Computed values

1. melt-quenched amorphous 37Al2O3·38.4MgO·13.7TiO2·11SiO2: HSE (remark: a learned potential made the glass) computed bandgap with tail states 5.030 eV
2. melt-quenched amorphous 65.8SiO2·24.2Al2O3·9.9TiO2: r²SCAN (remark: a learned potential made the glass) computed bandgap with tail states 3.205 eV
3. amorphous Y43Al35Si12La10 oxide: HSE (remark: a learned potential made the glass) computed bandgap with tail states 5.356 eV
4. melt-quenched amorphous La18.18Si18.18O63.64: HSE (remark: a learned potential made the glass) computed band gap including tail states 5.83 eV
5. melt-quenched amorphous Si0.51La0.41Al0.08O1.528N0.151: HSE (remark: a learned potential made the glass) computed bandgap with tail states 4.597 eV
6. melt-quenched amorphous 23.8Al2O3·34SiO2·29.9MgO·12.2La2O3: HSE (remark: a learned potential made the glass) computed bandgap with tail states 5.417 eV
7. melt-quenched amorphous Si0.87Al0.13O1.2N0.49: HSE (remark: a learned potential made the glass) computed bandgap with tail states 4.821 eV
8. amorphous Si57Ta43 oxynitride with 35% N: HSE (remark: a learned potential made the glass) computed bandgap with tail states 3.659 eV
9. melt-quenched amorphous Al0.55Si0.45O1.089N0.424: r²SCAN (remark: a learned potential made the glass) computed bandgap with tail states 3.546 eV
10. melt-quenched amorphous Si0.57Al0.43O0.968N0.545: r²SCAN (remark: a learned potential made the glass) computed bandgap with tail states 3.594 eV
11. amorphous Si86La14 oxynitride with 19% N: HSE (remark: a learned potential made the glass) computed bandgap with tail states 4.884 eV
12. melt-quenched amorphous Al0.55Si0.45O1.171N0.37: HSE (remark: a learned potential made the glass) computed bandgap with tail states 4.533 eV
13. melt-quenched amorphous Ta0.4Si0.35Y0.25O1.287N0.526: r²SCAN (remark: a learned potential made the glass) computed bandgap with tail states 2.804 eV
14. melt-quenched amorphous Si0.36Mg0.34Y0.22Ti0.08O0.926N0.416: HSE (remark: a learned potential made the glass) computed bandgap with tail states 3.510 eV
15. melt-quenched amorphous 82.4SiO2·11.8Al2O3·5.9Ta2O5: r²SCAN (remark: a learned potential made the glass) computed bandgap with tail states 3.981 eV
16. melt-quenched amorphous Si0.74Ta0.26O1.712N0.279: HSE (remark: a learned potential made the glass) computed bandgap with tail states 3.767 eV
17. melt-quenched amorphous Mg0.53Si0.47O1.362N0.072: HSE (remark: a learned potential made the glass) computed bandgap with tail states 4.836 eV
18. melt-quenched amorphous 52.7SrO·22.3Al2O3·12.8Sc2O3·12.2SiO2: HSE (remark: a learned potential made the glass) computed bandgap with tail states 4.958 eV
19. melt-quenched amorphous 62SiO2·38MgO: r²SCAN (remark: a learned potential made the glass) computed bandgap with tail states 4.410 eV
20. amorphous Sr48Si47Ti5 oxynitride with 27% N: HSE (remark: a learned potential made the glass) computed bandgap with tail states 3.962 eV
21. melt-quenched amorphous Al0.47Si0.38Sr0.15O0.859N0.504: HSE (remark: a learned potential made the glass) computed bandgap with tail states 4.241 eV
22. amorphous Si86Mg14 oxynitride with 6% N: HSE (remark: a learned potential made the glass) computed bandgap with tail states 5.362 eV
23. amorphous Si85Ti10Sc5 oxide: HSE (remark: a learned potential made the glass) computed bandgap with tail states 5.008 eV
24. melt-quenched amorphous 65.8SiO2·22.1Ta2O5·12.1Sc2O3: HSE (remark: a learned potential made the glass) computed bandgap with tail states 5.224 eV
25. melt-quenched amorphous Si0.52Al0.4Y0.08O1.581N0.119: HSE (remark: a learned potential made the glass) computed bandgap with tail states 4.705 eV
26. melt-quenched amorphous Si0.37Al0.29Sr0.27Ti0.07O0.894N0.461: HSE (remark: a learned potential made the glass) computed bandgap with tail states 3.715 eV
27. melt-quenched amorphous Si0.84Ti0.1Sc0.06O1.689N0.188: r²SCAN (remark: a learned potential made the glass) computed bandgap with tail states 2.587 eV
28. melt-quenched amorphous 48.1La2O3·51.9SiO2: HSE (remark: a learned potential made the glass) computed bandgap with tail states 5.370 eV
29. melt-quenched amorphous 64.2SiO2·11.7Al2O3·11.7Sc2O3·12.3TiO2: HSE (remark: a learned potential made the glass) computed bandgap with tail states 4.758 eV
30. melt-quenched amorphous Si0.69Sr0.19Sc0.12O1.317N0.289: HSE (remark: a learned potential made the glass) computed bandgap with tail states 4.410 eV
31. melt-quenched amorphous Si0.79Al0.21O1.09N0.537: r²SCAN (remark: a learned potential made the glass) computed bandgap with tail states 3.855 eV
32. melt-quenched amorphous 88SiO2·6MgO·6SrO: HSE (remark: a learned potential made the glass) computed bandgap with tail states 5.631 eV